Computed values

PBEsol gives Fe3GaZn2 (P4/mmm, No. 123) (remark: without LO-TO splitting) a top optical phonon of 270 cm-1.
SCAN+rVV10 gives Rb3ReH6 (Fm-3m, No. 225) a net moment of 0.20 μB/atom.
r²SCAN+rVV10 gives Zr2SnS4Te2 (Cm) a volume of 27.3 Å³/atom.
PBEsol gives MnPbSb2O8 (Cmmm, No. 65) an energy of formation of -1.34 eV/atom.
r²SCAN+D3(BJ) gives Al3B3N5Sb (Cm, No. 8) a shortest distance from Al to its first shell of neighbours of 1.743 Å and a longest distance from Al to its first shell of neighbours of 1.909 Å.
rVV10 gives C12H12N2Te2 (P-1, No. 2) a mean electron mass of 0.98 m_e.
r²SCAN predicts that HfZrTi2O8 (Cm, No. 8) (under biaxial strain of -1.6% in the (001) plane) has a longest distance from Zr to its first shell of neighbours of 2.148 Å and a strain normal to the (001) plane of 1.710 %.
r²SCAN gives H4MnO2Cl2 (C2/m) (-3% uniaxial strain along [001]) (remark: not the ground state) a longest distance from H to its first shell of neighbours of 0.976 Å and a mean transverse strain of 0.878 %.
PBEsol predicts that CaYPd2As2 (P-3m1) has a density of 6.722 g/cm³, a mean distance to the nearest neighbour of 2.668 Å, a lattice constant a of 4.227 Å, a lattice constant c of 7.850 Å and a mean distance from the Y site to its 12 nearest neighbours of 3.087 Å.
v2-sregTM gives V3HfCN3 (P4/mmm, No. 123) a density of states within about 0.2 eV of the Fermi level of 0.736 states/eV per atom, a spin polarisation near the Fermi level of 31.08 % and a largest spin moment on one atom of 0.758 μB.
PET-OMat-S (machine-learned potential) predicts that Sn5Ge10Pb (P3m1, No. 156) (under biaxial strain of -1% in the (0001) plane) has a volume of 28.6 Å³/atom.
PBEsol predicts that Cd2CoC10N4O8H14Cl4 (P-1, No. 2) (remark: doubtful) has an energy of formation of -0.65 eV/atom.
r²SCAN gives Ag2CaCl4 (C2/m, No. 12) an energy of formation of -1.50 eV/atom.
r²SCAN predicts that Pb2GaNbO6 (Fm-3m, No. 225) has a volume of 12.6 Å³/atom.
PBEsol gives NaGaSbH (P6_3mc, No. 186) a volume of 21.6 Å³/atom.
PBEsol+DMFT predicts that Sc3Ag3VSe8 (R-3m) has a calculated band gap of 0.00 eV.
r²SCAN-L predicts that PtIrCu2Al2 (Fmm2, No. 42) has a density of states within about 0.2 eV of the Fermi level of 0.494 states/eV per atom.
TPSS gives C10H24Cu2N4O8 (P-1, No. 2) (8 GPa) (remark: not the ground state) a largest spin moment on one atom of 0.178 μB.
PBEsol gives SrMnSn (P4/nmm, No. 129) (0.5 GPa) a net moment of 0.00 μB/atom.
HISS gives CoPtNi2Cu4 (I4mm, No. 107) a calculated band gap of 0.00 eV.
HISS predicts that C12H8AgN5O3 (C2, No. 5) (1 GPa) has a calculated band gap of 3.69 eV.
r²SCAN gives CaAgSb (P-6m2) an energy of formation of -0.76 eV/atom.
MACE-MPA-0 (machine-learned potential) gives HfCuGeSi (P4/nmm, No. 129) a volume of 15.8 Å³/atom.
PBEsol predicts that In2Rh (I4/mcm) has an energy of formation of -0.36 eV/atom.